Computed values

compound & case & functional & remark & result \\
\hline
SiOCH, modeled as methylated amorphous SiO2 with 2.8 Si-CH3 and 1.4 OH per nm² & reaction MoOF4 → MoOF3* + F* (opening one of the surface's Si-O bonds), 1.45 nm² slab cell, gas phase at 10 Pa & transition-state theory on HSE06-D3(BJ)//r2SCAN+rVV10 & r2SCAN+rVV10 missed its lab check on sticking probabilities; a higher saddle may lie on the way; one patch of a glass that a learned potential made; the product can fall back, so it assumes a further step that takes 1 s; the slab may have a lower form; with estimated vibrations & log10 of the site-normalised net rate (s⁻¹) at 150 °C, parallel reactions not considered -12.8; log10 of the site-normalised net rate (s⁻¹) at 250 °C, parallel reactions not considered -13.0; log10 of the site-normalised net rate (s⁻¹) at 350 °C, parallel reactions not considered -13.1; log10 of the site-normalised net rate (s⁻¹) at 450 °C, parallel reactions not considered -13.2 \\
bare W(110) & reaction Hf(NMe2)4 → C8H23HfN4* + H* (by C-H scission; Hf(NMe2)4 = tetrakis(dimethylamido)hafnium) at a full inhibitor layer of methanesulfonic acid (bound by MeSO3H → CH3SO3* + ½ H2; 6.1 per nm²), 1.48 nm² cell, gas at 10 Pa & transition-state theory on r2SCAN+rVV10 & not checked against measurements; a product has no bond to the surface, and might desorb; an inhibitor lifts off the surface, over an unknown barrier; an unconfirmed saddle; assumes that the H is carried off; includes a rearrangement of the surface; the inhibitors move aside, over an unknown barrier; with estimated vibrations & log10 of the site-normalised net rate (s⁻¹) at 150 °C, parallel reactions not considered -12.9; log10 of the site-normalised net rate (s⁻¹) at 250 °C, parallel reactions not considered -11.7; log10 of the site-normalised net rate (s⁻¹) at 350 °C, parallel reactions not considered -10.9 \\
a-Al2O3 (7.2 OH/nm²) bearing O-WCl4* from O-H* + WCl5 → O-WCl4* + HCl & reaction WCl4* + H2 → WHCl3* + HCl, 1.11 nm² slab cell, gas phase at 10 Pa & transition-state theory on rev-vdW-DF2//r2SCAN+rVV10 & not checked against measurements; one patch of a glass that a learned potential made; the precursor's own reaction is doubtful; the slab has a lower form & log10 of the site-normalised net rate (s⁻¹) at 150 °C, parallel reactions not considered -9.9; log10 of the site-normalised net rate (s⁻¹) at 250 °C, parallel reactions not considered -7.5; log10 of the site-normalised net rate (s⁻¹) at 350 °C, parallel reactions not considered -5.9; log10 of the site-normalised net rate (s⁻¹) at 450 °C, parallel reactions not considered -4.7 \\
amorphous Si3N4, surface groups: 4.3 NH2/nm² + 4.3 NH/nm² & reaction WF6 → WF5* + F* at a full inhibitor layer of acetic acid (bound by AcOH + NH2* → C2H3O2* + NH3; 4.3 per nm²), 1.16 nm² slab cell, gas phase at 10 Pa & transition-state theory on HSE06-D3(BJ)//r2SCAN+rVV10 & not checked against measurements; its edge-sharing tetrahedra may be unusually reactive; one patch of a glass that a learned potential made; the product can fall back, so it assumes a further step that takes 1 s; the slab has a lower form; with estimated vibrations & log10 of the site-normalised net rate (s⁻¹) at 250 °C, parallel reactions not considered -5.4; log10 of the site-normalised net rate (s⁻¹) at 400 °C, parallel reactions not considered -6.9; log10 of the site-normalised net rate (s⁻¹) at 550 °C, parallel reactions not considered -7.9 \\
amorphous HfO2 surface bearing 6.7 OH groups per nm² & reaction O-H* + MoCl5 → O-MoCl4* + HCl at a full inhibitor layer of 3-hexyne (bound by hexyne + H* → C6H11*; 2.5 per nm²), 1.19 nm² slab cell, gas phase at 10 Pa & transition-state theory on rev-vdW-DF2//r2SCAN+rVV10 & not checked against measurements; an unconfirmed saddle; one patch of a glass that a learned potential made; the adsorbed precursor is ionized, so this holds only at about one per cell; with estimated vibrations & log10 of the site-normalised net rate (s⁻¹) at 250 °C, parallel reactions not considered -3.9; log10 of the site-normalised net rate (s⁻¹) at 400 °C, parallel reactions not considered -3.2; log10 of the site-normalised net rate (s⁻¹) at 550 °C, parallel reactions not considered -2.8 \\
clean Ru(0001) & reaction [C4H9S]* + MoO2Cl2 → Cl* + [C4H9S]MoO2Cl* at a full inhibitor layer of butanethiol (bound by BuSH → C4H9S* + ½ H2; 5.7 per nm²), 1.57 nm² slab cell, gas phase at 10 Pa & transition-state theory on optB88-vdW//r2SCAN+rVV10 & not checked against measurements; from a constrained structure, not a true saddle; the separated products may be too high; the top may be a constrained point on the way into the layer; with estimated vibrations & log10 of the site-normalised net rate (s⁻¹) at 250 °C, parallel reactions not considered -20.3; log10 of the site-normalised net rate (s⁻¹) at 400 °C, parallel reactions not considered -15.9; log10 of the site-normalised net rate (s⁻¹) at 550 °C, parallel reactions not considered -13.0 \\